{"formula": "InY2Zn", "sg": "P4/mmm", "case": "-1.2% uniaxial deformation along [001]", "xc": "r2SCAN", "lattice constant a [angstrom]": 3.651, "c [angstrom]": 7.328, "D_calc [g cm⁻³]": 6.088, "mean distance to the closest neighbouring atom [angstrom]": 3.131, "shortest Y nearest-neighbour distance [angstrom]": 3.094, "maximum first-shell bond length around yttrium [angstrom]": 3.916}
{"formula": "AgBi3O6", "sg": "P2/m", "xc": "r2SCAN", "lattice constant a [angstrom]": 3.954, "b-axis length [angstrom]": 5.677, "c [angstrom]": 6.953, "D_calc [g cm⁻³]": 9.012, "mean distance to the closest neighbouring atom [angstrom]": 2.142, "lattice angle β of the conventional cell [°]": 101.3}
{"formula": "PtRh2Zn", "sg": "Cmmm", "xc": "r2SCAN", "lattice constant a [angstrom]": 5.502, "b-axis length [angstrom]": 7.494, "c [angstrom]": 2.725, "D_calc [g cm⁻³]": 13.78, "mean distance to the closest neighbouring atom [angstrom]": 2.694}
{"formula": "F5InSn", "sg": "Immm", "case": "+0.75% (001) biaxial strain", "xc": "r2SCAN", "lattice constant a [angstrom]": 4.152, "b-axis length [angstrom]": 7.728, "c [angstrom]": 9.072, "D_calc [g cm⁻³]": 3.748, "mean distance to the closest neighbouring atom [angstrom]": 2.057, "shortest F nearest-neighbour distance [angstrom]": 1.938}
{"formula": "GaMnSi", "sg": "I4/mmm", "case": "+1% (001) biaxial strain", "xc": "r2SCAN", "lattice constant a [angstrom]": 2.970, "c [angstrom]": 18.21, "D_calc [g cm⁻³]": 6.316, "mean distance to the closest neighbouring atom [angstrom]": 2.410, "shortest Si nearest-neighbour distance [angstrom]": 2.353, "maximum first-shell bond length around silicon [angstrom]": 2.970}
{"formula": "BiInO4", "sg": "Cmmm", "case": "+0.75% (001) biaxial strain", "xc": "r2SCAN", "lattice constant a [angstrom]": 6.846, "b-axis length [angstrom]": 7.105, "c [angstrom]": 3.328, "D_calc [g cm⁻³]": 7.956, "mean distance to the closest neighbouring atom [angstrom]": 2.108, "shortest O nearest-neighbour distance [angstrom]": 2.071}
{"formula": "AlHg2KS4", "sg": "I222", "case": "at a pressure of 1.5 GPa", "xc": "r2SCAN", "lattice constant a [angstrom]": 6.447, "b-axis length [angstrom]": 7.437, "c [angstrom]": 8.219, "D_calc [g cm⁻³]": 5.018, "mean distance to the closest neighbouring atom [angstrom]": 2.418, "shortest Al nearest-neighbour distance [angstrom]": 2.257}
{"formula": "BaCuGaPd", "sg": "R3m", "case": "-3% (0001) biaxial strain", "xc": "r2SCAN", "lattice constant a [angstrom]": 4.258, "c [angstrom]": 17.17, "D_calc [g cm⁻³]": 6.969, "mean distance to the closest neighbouring atom [angstrom]": 2.688, "shortest Pd nearest-neighbour distance [angstrom]": 2.506, "maximum first-shell bond length around palladium [angstrom]": 2.615}
{"formula": "Mg2STe", "sg": "P3m1", "case": "+0.75% biaxial strain in the (0001) plane", "xc": "r2SCAN", "lattice constant a [angstrom]": 4.318, "c [angstrom]": 6.930, "D_calc [g cm⁻³]": 3.091, "mean distance to the closest neighbouring atom [angstrom]": 2.542, "shortest Mg nearest-neighbour distance [angstrom]": 2.441, "maximum first-shell bond length around magnesium [angstrom]": 2.806}
{"formula": "PPt5Sn", "sg": "P4/mmm", "xc": "r2SCAN", "lattice constant a [angstrom]": 3.955, "c [angstrom]": 7.111, "D_calc [g cm⁻³]": 16.80, "mean distance to the closest neighbouring atom [angstrom]": 2.539}
{"formula": "Sc3GeSe2", "sg": "Immm", "xc": "PBEsol", "lattice constant a [angstrom]": 3.830, "b-axis length [angstrom]": 5.404, "c [angstrom]": 11.53, "D_calc [g cm⁻³]": 5.085, "mean distance to the closest neighbouring atom [angstrom]": 2.681}
{"formula": "Ga4AlSb3As2", "sg": "Imm2", "xc": "r2SCAN", "lattice constant a [angstrom]": 4.220, "b-axis length [angstrom]": 21.12, "c [angstrom]": 5.931, "D_calc [g cm⁻³]": 5.158, "mean distance to the closest neighbouring atom [angstrom]": 2.531}
{"formula": "Al3P2As", "sg": "C222", "case": "at 3 GPa", "xc": "r2SCAN", "lattice constant a [angstrom]": 5.479, "b-axis length [angstrom]": 16.43, "c [angstrom]": 5.479, "D_calc [g cm⁻³]": 2.932, "mean distance to the closest neighbouring atom [angstrom]": 2.361, "shortest P nearest-neighbour distance [angstrom]": 2.349}
{"formula": "Br5Ca2CdI", "sg": "Cm", "case": "+2.4% uniaxial deformation along [010]", "xc": "r2SCAN+D3(BJ)", "lattice constant a [angstrom]": 14.44, "b-axis length [angstrom]": 4.285, "c [angstrom]": 9.871, "D_calc [g cm⁻³]": 4.021, "mean distance to the closest neighbouring atom [angstrom]": 2.867, "shortest Cd nearest-neighbour distance [angstrom]": 2.822}
{"formula": "AlGa4InNP5", "sg": "Cm", "xc": "r2SCAN", "lattice constant a [angstrom]": 19.64, "b-axis length [angstrom]": 3.812, "c [angstrom]": 6.592, "D_calc [g cm⁻³]": 4.203, "mean distance to the closest neighbouring atom [angstrom]": 2.241, "lattice angle β of the conventional cell [°]": 109.3}
{"formula": "OSn", "sg": "Pmn2_1", "observed": "OSn (tP4, P4/nmm): density 6.45 g/cm³", "xc": "r2SCAN+rVV10", "lattice constant a [angstrom]": 3.313, "b-axis length [angstrom]": 5.774, "c [angstrom]": 3.951, "D_calc [g cm⁻³]": 5.920, "mean distance to the closest neighbouring atom [angstrom]": 2.125}
{"formula": "Br3CsK2", "sg": "Immm", "case": "at a pressure of 6 GPa", "xc": "r2SCAN", "lattice constant a [angstrom]": 4.244, "b-axis length [angstrom]": 6.401, "c [angstrom]": 14.09, "D_calc [g cm⁻³]": 3.911, "mean distance to the closest neighbouring atom [angstrom]": 3.077, "shortest Br nearest-neighbour distance [angstrom]": 3.038}
{"formula": "NbPd", "sg": "P4/mmm", "xc": "r2SCAN", "lattice constant a [angstrom]": 2.799, "c [angstrom]": 4.109, "D_calc [g cm⁻³]": 10.28, "mean distance to the closest neighbouring atom [angstrom]": 2.799, "average distance from Nb to its 12 nearest neighbors [angstrom]": 2.835}
{"formula": "As4GaIn4Sb", "sg": "I-4m2", "case": "+0.75% (001) biaxial strain", "xc": "r2SCAN", "lattice constant a [angstrom]": 4.354, "c [angstrom]": 30.36, "D_calc [g cm⁻³]": 5.486, "mean distance to the closest neighbouring atom [angstrom]": 2.631, "shortest Ga nearest-neighbour distance [angstrom]": 2.535, "maximum first-shell bond length around gallium [angstrom]": 2.535}
{"formula": "MoNiRu2", "sg": "P-6m2", "case": "at a pressure of 1.5 GPa", "xc": "r2SCAN", "lattice constant a [angstrom]": 2.713, "c [angstrom]": 8.379, "D_calc [g cm⁻³]": 11.09, "mean distance to the closest neighbouring atom [angstrom]": 2.584, "shortest Ru nearest-neighbour distance [angstrom]": 2.552, "maximum first-shell bond length around ruthenium [angstrom]": 2.713}
{"formula": "BaCaSe4Sr2", "sg": "Cmmm", "case": "-1.5% (010) biaxial strain", "xc": "r2SCAN", "lattice constant a [angstrom]": 8.763, "b-axis length [angstrom]": 12.63, "c [angstrom]": 4.372, "D_calc [g cm⁻³]": 4.587, "mean distance to the closest neighbouring atom [angstrom]": 3.057, "shortest Sr nearest-neighbour distance [angstrom]": 3.097}
{"formula": "Rb3O4F", "sg": "I4/mmm", "xc": "r2SCAN", "lattice constant a [angstrom]": 4.055, "c [angstrom]": 19.69, "D_calc [g cm⁻³]": 3.482, "mean distance to the closest neighbouring atom [angstrom]": 2.038}
{"formula": "Ag3CdPt6", "sg": "Pm", "case": "+0.75% (010) biaxial strain", "xc": "r2SCAN", "lattice constant a [angstrom]": 4.868, "b-axis length [angstrom]": 2.793, "c [angstrom]": 11.98, "D_calc [g cm⁻³]": 16.52, "mean distance to the closest neighbouring atom [angstrom]": 2.793, "shortest Cd nearest-neighbour distance [angstrom]": 2.793}
{"formula": "Ag5Sr", "sg": "F-43m", "case": "at a pressure of 1 GPa", "observed": "Ag5Sr (hexagonal, P6/mmm) at ambient pressure: density 8.16 g/cm³", "xc": "r2SCAN", "lattice constant a [angstrom]": 7.904, "D_calc [g cm⁻³]": 8.433, "mean distance to the closest neighbouring atom [angstrom]": 2.944, "shortest Sr nearest-neighbour distance [angstrom]": 3.279, "maximum first-shell bond length around strontium [angstrom]": 3.423, "ΔV/V0 [%]": -1.374}